Computed values

compound & space group & system & functional & remark & result \\
\hline
InZn$_{3}$CuS$_{5}$ & P1 & substitutional magnesium impurity at the indium site, Wyck. 1a, frac. coords. 0.5 0.06 0.8, most defect-favoring growth limit & r²SCAN with HSE06 band edges & - & defect formation enthalpy with the Fermi energy at midgap 0.05 eV \\
MoCa$_{2}$O$_{4}$(100) surface & Pbca & O termination above O and Ca$_{2}$Mo & r²SCAN+U & - & outward relaxation of surface O atoms relative to the slab center -0.13 angstrom \\
CoCrSi(101) surface & Pnma & CrSi termination above Cr & r2SCAN & - & magnetic moment within the atomic spheres of the uppermost Cr atoms 3.05 μ_B; magnetic moment within the atomic spheres of the uppermost Co atoms 1.08 μ_B \\
Cu$_{2}$CaO$_{4}$ & I4$_{1}$/a & substitutional fluorine impurity at the oxygen site, at the chemical potentials of the host's decomposition phases & r²SCAN with HSE06 band edges & - & defect formation enthalpy with the Fermi energy at midgap 0.74 eV \\
La3Ni4Ga2 & C2/m & (010) surface, ending in La3Ni4Ga2 over La3Ni4Ga2 & r2SCAN & - & surface energy 1.2 J/m^2 \\
GaMg$_{2}$SbN$_{4}$ & Pmn2$_{1}$ & substitutional carbon impurity at the nitrogen site, Wyckoff site 4b, x = 0.25, y = 0.18, z = 0.61 & r²SCAN with HSE06 band edges & - & (0/−) defect level above the top of the valence band 1.81 eV; (0/−) defect level below the bottom of the conduction band 0.83 eV \\
Hf2Ga3 & Fdd2 & (010) surface, ending in half a plane of Ga over Hf & r2SCAN & - & mean of the two principal surface stresses (tension positive) 1.9 N/m \\
inverse trirutile Cr$_{2}$TeO$_{6}$(001) surface & - & CrO$_{2}$ termination above TeO$_{2}$ & r²SCAN+U & - & magnetic moment within the atomic spheres of the uppermost Cr atoms 2.29 μ_B \\
calcium metasilicate-walstromite & - & silicon vacancy defect, Wyck. 2i, x/a = 0.27, y/b = 0.77, z/c = 0.98 & r²SCAN with HSE06 band edges & further charges may be stable & (2+/+) defect level above the top of the valence band 1.06 eV; (2+/+) defect level below the bottom of the conduction band 5.54 eV; (+/0) defect level above the top of the valence band 1.40 eV; (+/0) defect level below the bottom of the conduction band 5.19 eV; (0/−) defect level above the top of the valence band 2.51 eV; (0/−) defect level below the bottom of the conduction band 4.08 eV \\
neodymium osmium silicide (NdOs$_2$Si$_2$) & I4/mmm, #139 & (103) face, outermost layer Os, subsurface Si & r2SCAN & - & mean of the two principal surface stresses (tension positive) 0.7 N/m \\
lead zirconate & Amm2 & Vac$_{\mathrm{O}}$ migration, ion charge: -2, path: the easiest that leads in all three directions & r²SCAN on a learned potential's paths & - & migration barrier E$_{m}$ for 3D percolation 0.52 eV \\
SnY$_{2}$Te$_{4}$(20$\bar{1}$) surface & C2/m & Te termination above Y, from the bulk band edges & HSE06 & - & E$_{vac}$ − E$_{VBM}$ 4.9 eV \\
ordered BeGeAs$_{0.5}$P$_{1.5}$ & C2 & beryllium vacancy defect & r²SCAN with HSE06 band edges & - & no. of unpaired electrons for defect charge +2 0.00; no. of unpaired electrons for defect charge +1 1; no. of unpaired electrons for defect charge 0 0.00; no. of unpaired electrons for defect charge -1 1; no. of unpaired electrons for defect charge -2 0.00 \\
LaAsO(100) surface & P2$_{1}$/m & La termination above O & r2SCAN & - & surface energy 0.7 J/m^2 \\
Pd2RhTe4 & C2/m & (20-1) surface, ending in Te over Pd & r2SCAN & - & vacuum work function 4.8 eV \\
C15b Ni$_{5}$Hf(110) surface & - & 2 Ni termination above HfNi$_{3}$ and, on the other side, HfNi$_{3}$ termination above 2 Ni & r2SCAN & - & mean surface energy γ 2.43 J/m^2; half the trace of the mean surface stress tensor (tensile positive) 2.2 N/m \\
hcp gadolinium(10$\bar{1}$0) surface & - & Gd termination above Gd & r2SCAN & - & outward relaxation of surface Gd atoms relative to the slab center -0.13 angstrom \\
Dy3CuGeSe7 & P63, No. 173 & N substituting for Se, crystallographic site 6c, frac. coords. [0.09, 0.57, 0.75] & r²SCAN with HSE06 band edges & further charges may be stable; 4f levels left out & (0/−) defect level above the top of the valence band 0.28 eV; (0/−) defect level below the bottom of the conduction band 1.76 eV \\
SrBiSbO$_{6}$ & P$\bar{3}$1m & substitutionally disordered alloy & r2SCAN & - & mean nearest-neighbour Bi–O distance 2.11 angstrom; mean nearest-neighbour Sb–O distance 2.00 angstrom \\
LaY3O6 & C2 & Dy on La's site, site 2a at 0 0 0, in the growth that favours it most & r²SCAN with HSE06 band edges & further charges may be stable & defect formation enthalpy with the Fermi energy at midgap -0.07 eV \\
ScRuPdGa & F-43m & (111) surface, ending in half a plane of Pd over Ga & r2SCAN & - & vacuum work function 4.8 eV \\
ordered Ga$_{0.75}$Al$_{0.25}$N & Cm & substitutional silicon impurity at the aluminum site, in the growth environment that most promotes this defect & r²SCAN with HSE06 band edges & further charges may be stable & E$_{f}$(q = +1, E$_{F}$ = E$_{VBM}$) -2.18 eV; E$_{f}$(q = 0, E$_{F}$ = E$_{VBM}$) 1.51 eV \\
Mg$_{2}$SiSe$_{4}$ & Pnma & substitutional phosphorus impurity at the silicon site, in the growth environment that most promotes this defect & r²SCAN with HSE06 band edges & further charges may be stable & E$_{f}$(q = +1, E$_{F}$ = E$_{VBM}$) -0.44 eV; E$_{f}$(q = 0, E$_{F}$ = E$_{VBM}$) 1.46 eV; E$_{f}$(q = -1, E$_{F}$ = E$_{VBM}$) 3.14 eV; E$_{f}$(q = -2, E$_{F}$ = E$_{VBM}$) 5.93 eV; E$_{f}$(q = -3, E$_{F}$ = E$_{VBM}$) 8.63 eV \\
PdZnSrF$_{6}$(0001) surface & P312 & a half-occupied layer of ZnPd termination above 3 F & r2SCAN & - & mean of the two principal surface stresses (tension positive) 0.3 N/m \\